DFT results

formula; symmetry; case; theory; remark; result
cubic Ni₃Si (trinickel silicide); Pm3̄m; Mg diffusion by exchange with a vacancy, replacing nickel, with a nickel-site vacancy as its partner; PBEsol on r2SCAN geometries; "not checked against measurements; an upper bound; activation energies built on it missed their lab check"; "3D migration barrier 1.24 eV; highest transition-state energy among the impurity hops, referenced to the ground-state impurity–vacancy complex 0.33 eV"
hydroxylated α-cristobalite SiO₂(101) (single silanols, 4.9 OH/nm²); -; "reaction O-Si(OEt)3* + N2H4 → O-Si(OEt)2(NHNH2)* + EtOH (co-reactant's ligand exchange; following O-H* + Si(OEt)4 → O-Si(OEt)3* + EtOH; the grafted Si is bonded to one O of the surface), simulation cell of area 1.63 nm²"; HSE06-D3(BJ)//r2SCAN+rVV10; -; slab LUMO energy relative to vacuum after the reaction step (any gaseous product removed) -0.74 eV
ordered Hf₀.₅Zr₀.₅O₂; Pc; Ga–Si complex (Ga(Hf)–Si(Hf)), polar orthorhombic phase, Hf and Zr in alternate (001) planes, charge 0, spin 1/2, about C1 symmetry, nucleus: Zr with 7 O at 2.01 to 2.39 Å, 2.39 Å from the atom with the most spin; DFT-HSE06; a lower, rearranged state exists; "quadrupolar coupling constant of ⁹¹Zr -56.9 MHz; electric field gradient asymmetry parameter 0.38; Voronoi spin population of the atom -0.004 electrons; s-orbital spin population in the atom's PAW sphere -0.001 electrons; integrated d spin density inside the atomic PAW sphere -0.003 electrons"
InAlP2 (P-4m2) with Cd on 3.12% of the In sites (3.4×10²⁰ cm⁻³); -; ordered alloy, periodic array of neutral dopants, at the undoped r2SCAN lattice, no spin-orbit coupling; TASK on r2SCAN geometries; the same calculation in HSE06 missed its lab check; "optical effective mass for the same hole doping modelled by a uniform neutralising background instead of dopants 0.581 m₀; unscreened intraband plasma energy ħω_p of the undoped host cell charged with an equal number of holes in jellium 0.898 eV"
hexagonal WC (tungsten carbide); P6̄m2; WC structure, uniaxial tensile stress along [0001] superimposed on a constant 4 GPa hydrostatic pressure, stress and strain measured from the pressurized state; RPBE; "not checked against measurements; in r2SCAN an instability sets in before the peak"; "theoretical tensile strength, taken at the first true-stress peak 104.6 GPa; engineering tensile strain at peak stress 27.5 %"
reaction NiCl* → Ni* + Cl* on Ni/Si-terminated NiSi(010) (axes b < a < c); -; -; rev-vdW-DF2; "the saddle has no imaginary mode on a rigid slab; the saddle is mainly another motion than the bond's breaking"; "TS Ni···Cl distance (bond cleavage) 2.29 Å; net charge on the adsorbate at the saddle point (Bader partitioning) -0.72 e; ΔZPE‡ (forward) -0.01 eV"
4H-SiC; P63mc; Cl on C's site next to Ti on Si's site, 4H polytype, charge +2, spin 1/2, on the quasi-cubic site of C and the quasi-cubic site of Si, about Cs symmetry, nucleus: C with 4 Si at 1.86 to 1.89 Å, 4.02 Å from the atom with the most spin, mean of 2 alike; r2SCAN on HSE06 geometries; -; Voronoi spin population of the atom 0.011 electrons
α-gallium oxide; -; Ta substitutional on Ga (Ta(Ga)), in the q = +2 charge state; PBEsol (partly with r2SCAN force constants) + T-matrix; "not checked against measurements; the defect's scattering is probably a little low; a charged defect's resonance can depend on the cell's size"; f_res,min from the phonon scattering phase shifts, sharp or broad resonance 2.8 THz
SrTiO₃(001) (tetragonal, SrO-terminated), starting from the bare surface, with 7.4 O per square nanometre exchanged for 2 F apiece; -; cell area 1.21 nm²; r2SCAN+rVV10; a rebuilt layer, which a real surface needn't reach; "average Bader charge, before surface modification, on surface Ti atoms that receive 1 added F 2.32 e; average Bader charge on surface Ti atoms with 1 added F, after surface modification 2.34 e; initial mean bond distance to back-bonded O neighbours, intact bonds, for surface Ti that takes up 1 added F 1.957 Å; average length of the unbroken Ti–O back bonds after surface modification, for surface Ti atoms with 1 added F attached 1.946 Å"
cubic NbC (niobium carbide); Fm3̄m; Ag diffusion by exchange with a vacancy, replacing niobium, with a niobium-site vacancy as its partner; optB86b-vdW on r2SCAN geometries; "the same calculation in r2SCAN missed its lab check; an upper bound"; activation energy for diffusion with a frozen-in vacancy concentration 3.31 eV
HfSiO4; I41/amd; Fe on Hf's site, net spin 5 μB at charge -1 and 4 μB at charge -2; DFT-r2SCAN; such energies were too low in their lab check; "vertical emission energy for radiative electron capture at charge state -1 1.57 eV; vertical electron photoionization energy of the defect in charge state -2 3.19 eV; photon energy of vertical emission on hole capture at charge -2, if radiative 2.80 eV; vertical photoionization energy for hole emission from charge state -1 4.42 eV"
amorphous GaZnO_x (Ga/Zn = 5/1); -; "Ga atom (with a share of the trapped electrons; neighbours O at 1.84, 1.92 and 1.95 Å; nearest metal Ga at 2.47 Å; 1.65 Å from the defect) at an O vacancy with one H 2.8 Å away (charge -1; as H on metal; the missing O was bonded to 3 Ga; the metals nearest to the vacant site are Ga at 1.5 Å, Ga at 1.6 Å, Ga at 2.3 Å, Ga at 2.9 Å and Ga at 3.1 Å)"; r2SCAN ΔSCF; "not checked against measurements; a learned potential made the glass; metals trap two of the electrons; without the cell's charged background, about 0.2 eV higher per unit of positive charge"; Ga 2p core-level shift (CLS) from the mean Ga binding energy in the pristine film -0.83 eV